Sc2Pt4GaGe (space group No. 123); r²SCAN, for the best-conducting or the mean polarisation (remark: above a zero of ε1 at 0.39 eV that is too damped to count); lowest plasmon energy for the most conductive or the average polarisation 13.41 eV
DyScSb (space group No. 129); r²SCAN, for the best-conducting or the mean polarisation (remark: above a zero of ε1 at 0.83 eV that is too damped to count); lowest plasmon energy for the most conductive or the average polarisation 14.80 eV
L12 LuPd3; r²SCAN, for the best-conducting or the mean polarisation (remark: above a zero of ε1 at 1.21 eV that is too damped to count); lowest plasmon energy for the most conductive or the average polarisation 10.20 eV
AgSn2Se3 (space group Immm); r²SCAN+rVV10, for the best-conducting or the mean polarisation (remark: above a zero of ε1 at 1.21 eV that is too damped to count); lowest plasmon energy for the most conductive or the average polarisation 15.91 eV
ErNi2P2 (space group No. 139); r²SCAN+rVV10, for the best-conducting or the mean polarisation (remark: above a zero of ε1 at 0.62 eV that is too damped to count); lowest plasmon energy for the most conductive or the average polarisation 19.04 eV
HfMoSi (space group Pnma); r²SCAN, for the best-conducting or the mean polarisation (remark: above a zero of ε1 at 1.13 eV that is too damped to count); lowest plasmon energy for the most conductive or the average polarisation 20.93 eV
Ho6Cu16Al7 (space group Fm-3m); r²SCAN, for the best-conducting or the mean polarisation (remark: above a zero of ε1 at 3.33 eV that is too damped to count); lowest plasmon energy for the most conductive or the average polarisation 14.92 eV
Y2Ge (space group No. 189); r²SCAN, for the best-conducting or the mean polarisation (remark: above a zero of ε1 at 0.78 eV that is too damped to count); lowest plasmon energy for the most conductive or the average polarisation 14.18 eV
Ca5Si7 (space group No. 63); r²SCAN, for the best-conducting or the mean polarisation (remark: above a zero of ε1 at 1.84 eV that is too damped to count); lowest plasmon energy for the most conductive or the average polarisation 13.97 eV
Sc2AsTe (space group No. 166); r²SCAN, for the best-conducting or the mean polarisation; lowest plasmon energy for the most conductive or the average polarisation 1.13 eV
Zr8Sn4CN3 (space group P-3m1); r²SCAN, for the best-conducting or the mean polarisation (remark: above a zero of ε1 at 1.92 eV that is too damped to count); lowest plasmon energy for the most conductive or the average polarisation 15.93 eV
Cu2Al3 (space group No. 164); r²SCAN, for the best-conducting or the mean polarisation (remark: above a zero of ε1 at 1.27 eV that is too damped to count); lowest plasmon energy for the most conductive or the average polarisation 16.37 eV
La4GeP2 (space group No. 122); r²SCAN, for the best-conducting or the mean polarisation (remark: above a zero of ε1 at 0.89 eV that is too damped to count); lowest plasmon energy for the most conductive or the average polarisation 13.97 eV
Y5Ge6 (space group No. 65); r²SCAN, for the best-conducting or the mean polarisation (remark: above a zero of ε1 at 1.54 eV that is too damped to count); lowest plasmon energy for the most conductive or the average polarisation 15.20 eV
ErZn2 (space group Imma); r²SCAN, for the best-conducting or the mean polarisation (remark: above a zero of ε1 at 2.48 eV that is too damped to count); lowest plasmon energy for the most conductive or the average polarisation 13.53 eV
titanium diantimonide (space group No. 140); r²SCAN, for the best-conducting or the mean polarisation (remark: above a zero of ε1 at 0.17 eV that is too damped to count); lowest plasmon energy for the most conductive or the average polarisation 17.37 eV